Simulation summary

DFT-PBEsol gives Ru2TbB2 in I4/mmm, #139 (-1% uniaxial strain along [110]) a density of states within about 0.2 eV of the Fermi energy of 1.668 states/eV per atom, a spin polarisation in the vicinity of the Fermi level of -63.73 %, a largest on-site spin moment of 5.960 μB, a total energy per atom referenced to zero strain of 1.010 meV atom⁻¹ and a uniaxial stress (+ tensile, − compressive) of -2.150 GPa.

HISS predicts that In2LuTe2S2 in Cm, #8 has a density of states within about 0.2 eV of the Fermi energy of 0.250 states/eV per atom.

DFT-PBEsol gives Ga2InAg in Pmm2, #25 (remark: doubtful) a density of states within about 0.2 eV of the Fermi energy of 0.416 states/eV per atom and a mean Fermi speed of 9.038 10⁵ m/s.

DFT-PBEsol gives Si5C3 in Amm2, #38 (at 8 GPa) a density of states within about 0.2 eV of the Fermi energy of 0.281 states/eV per atom.

optB86b-vdW predicts that RuB2 in Pmmn, #59 (+1% biaxial strain in the (010) plane, other dimensions held) has a density of states within about 0.2 eV of the Fermi energy of 0.227 states/eV per atom, a total energy per atom referenced to zero strain of 3.770 meV atom⁻¹ and a mean biaxial stress (tension positive) of 6.800 GPa.

hybrid DFT (HSE06) gives Ni2CuSn in I4/mmm (-2% biaxial strain in the (001) plane) (remark: doubtful: it relaxed to a cell whose proportions differ from the given one's by over 8%) a density of states within about 0.2 eV of the Fermi energy of 0.443 states/eV per atom, a mean Fermi speed of 7.033 10⁵ m/s, a total energy per atom referenced to zero strain of 2.775 meV atom⁻¹ and a mean biaxial stress (tension positive) of 0.115 GPa.

r²SCAN-L gives RuCu2Al in Pmmm a density of states within about 0.2 eV of the Fermi energy of 0.350 states/eV per atom and a mean Fermi speed of 5.024 10⁵ m/s.

DFT (r2SCAN) gives AuSr2 in Pnnm, #58 a density of states within about 0.2 eV of the Fermi energy of 0.590 states/eV per atom.